Calculated properties

Sr2SiCO6 (R32, No. 155) by PBE (remark: doubtful) -> hole effective mass (harmonic mean over directions) 5.234 mₑ
In5N4As (R3m, No. 160) by PET-MAD-S 1.6 (machine-learned potential) -> E_form -0.04 eV/atom
ScTaFeCo (P4mm, No. 99) by r²SCAN (remark: doubtful: it includes the strain energy of another functional's geometry) -> E_form -0.17 eV/atom
RhRu2Al3 (P-3m1, No. 164) by RPBE -> cell volume per atom 13.7 Å³ per atom
RuCoNi2Si8 (R-3m), +1.2% biaxial strain in the (11-20) plane by PBE -> c-axis lattice parameter 38.77 Å, calculated density 5.032 g/cm3, average distance from each atom to its closest neighbor 2.354 Å, min. Si–1NN distance 2.314 Å, longest Si–neighbour distance in the first coordination sphere 3.016 Å, out-of-plane strain ε⊥ for the (11-20) orientation -1.191 %
Rb2Cs2PI (R-3m, No. 166) by HSE03 (remark: doubtful: the step to a band edge, which was taken from another method's bands, may not hold here) -> calculated Eg (direct) 0.564 eV
theta-alumina, under +1.5% shear between [010] and [100] by rigid-ion Morse (force field) -> strain energy Es 0.775 meV atom⁻¹, τ 1.853 GPa
InSbNP (P3m1, No. 156) by PBE+D3(BJ) -> unit cell dimension a 3.623 Å, c-axis lattice parameter 7.922 Å, calculated density 5.191 g/cm3, average distance from each atom to its closest neighbor 2.339 Å
NbZrTiN3 (P3m1) by PBEsol -> D(E) averaged from about 0.2 eV below to about 0.2 eV above EF 0.394 states/eV per atom
Ti3PtGe4 (Pm, No. 6) by PET-OMAD-S (machine-learned potential) -> cell volume per atom 15.8 Å³ per atom
zinc-blende aluminum phosphide (F-43m, No. 216), biaxially strained by +2.4% in the (110) plane by GFN1-xTB (tight binding) (remark: without LO-TO splitting) -> top zone-centre optical mode 358 cm^-1 [measured: unstrained AlP (zincblende, F-43m): zone-centre TO phonon 54.5 meV, or 440 cm⁻¹]
LiAgTa2O6 (R3, No. 146), biaxially strained by -3% in the (0001) plane by PBE -> cell volume per atom 11.4 Å³ per atom